Simulation summary

At the hybrid DFT (HSE06) level, Hg3HfSe2Br6 [P21/c] (sheared by +3.38% between the [100] and [010] axes) shows a mean distance to the nearest neighbour of 2.572 Å, a shortest distance from Se to its first shell of neighbours of 2.526 Å and a longest distance from Se to its first shell of neighbours of 2.554 Å.
At the DFT (PBEsol) level, Rb2K2MgP2 [R-3m] (on the lattice of Rb2K2CdP2) shows a mean distance to the nearest neighbour of 2.909 Å and a mean distance from the Mg site to its 2 nearest neighbours of 2.385 Å.
According to DFT (r2SCAN), Sc4InSnC2 (scandium indium tin carbide) [P-6m2] (in the Ti4InSnC2 lattice) has a mean distance to the nearest neighbour of 2.358 Å and a mean distance from the Sc site to its 3 nearest neighbours of 2.174 Å.
At the DFT (PBEsol) level, Sn3Cd3Se5Te [P3m1] (in the Sn3Ge3Se5Te lattice) shows a mean distance to the nearest neighbour of 2.872 Å and a mean distance from the Cd site to its 6 nearest neighbours of 2.850 Å.
According to hybrid DFT (HSE06), La2PbHfO6 (lanthanum lead hafnium oxide) [R3] (in the La2PbTiO6 lattice) has a mean distance to the nearest neighbour of 2.156 Å and a mean distance from the Hf site to its 6 nearest neighbours of 2.079 Å.
At the DFT (PBEsol) level, Hf2Mn intermetallic [C2/m] (in the Hf2Mo lattice) shows a mean distance to the nearest neighbour of 2.523 Å and a mean distance from the Mn site to its 8 nearest neighbours of 2.796 Å.
According to DFT (PBEsol), MnGa4 [Im-3m] (+2% biaxial strain in the (110) plane, other dimensions held) (remark: not the ground state) has a mean distance to the nearest neighbour of 2.415 Å, a shortest distance from Mn to its first shell of neighbours of 2.403 Å and a longest distance from Mn to its first shell of neighbours of 2.434 Å.
At the hybrid DFT (HSE06) level, ordered In0.625Al0.125Ga0.25P0.125As0.875 [Pm] ((100) biaxial strain, ε_∥ = -4.5%, ε_⊥ = 0) shows a mean distance to the nearest neighbour of 2.461 Å, a shortest distance from Ga to its first shell of neighbours of 2.375 Å and a longest distance from Ga to its first shell of neighbours of 2.429 Å.
At the DFT (r2SCAN) level, Nb2Ni intermetallic [P4/nmm] (in the Nb2Pd lattice) shows a mean distance to the nearest neighbour of 2.743 Å and a mean distance from the Ni site to its 14 nearest neighbours of 2.908 Å.
At the r2SCAN+D3(BJ) level, CaS2C2O6F6 [R-3] (-2.4% biaxial strain in the (0001) plane) shows a mean distance to the nearest neighbour of 1.449 Å, a shortest distance from F to its first shell of neighbours of 1.341 Å, a longest distance from F to its first shell of neighbours of 1.341 Å and a strain normal to the (0001) plane of 1.384 %.
According to hybrid DFT (HSE06), Zn2Sb2O7 [C2/m] (+2.4% [001] uniaxial strain, lateral dimensions fixed) has a mean distance to the nearest neighbour of 1.933 Å, a shortest distance from Sb to its first shell of neighbours of 1.902 Å and a longest distance from Sb to its first shell of neighbours of 2.015 Å.
At the DFT (PBEsol) level, BaAg2MnS4 (barium silver manganese sulfide) [I222] (sheared by +1.5% between the [001] and [100] axes) shows a mean distance to the nearest neighbour of 2.379 Å, a shortest distance from S to its first shell of neighbours of 2.193 Å and a longest distance from S to its first shell of neighbours of 2.698 Å.
At the hybrid DFT (HSE06) level, NaTaF6 (sodium tantalum fluoride) [P42/mcm] (sheared by +6.75% between the [001] and [110] axes) shows a mean distance to the nearest neighbour of 1.961 Å, a shortest distance from Na to its first shell of neighbours of 2.359 Å and a longest distance from Na to its first shell of neighbours of 2.384 Å.
At the DFT (r2SCAN) level, Ba2ZnAl intermetallic [Imm2] ((100) biaxial strain, ε_∥ = -2.25%, ε_⊥ = 0) shows a mean distance to the nearest neighbour of 2.999 Å.
At the DFT (r2SCAN) level, MgCd5ZnTe7 (magnesium cadmium zinc telluride) [R3m] (+2% [11-20] uniaxial strain, lateral dimensions fixed) shows a mean distance to the nearest neighbour of 2.801 Å, a shortest distance from Te to its first shell of neighbours of 2.662 Å and a longest distance from Te to its first shell of neighbours of 2.853 Å.
At the DFT (r2SCAN) level, TiGa3 intermetallic [Pm-3m] (in the TiAl3 lattice) shows a mean distance to the nearest neighbour of 2.797 Å and a mean distance from the Ga site to its 12 nearest neighbours of 2.797 Å.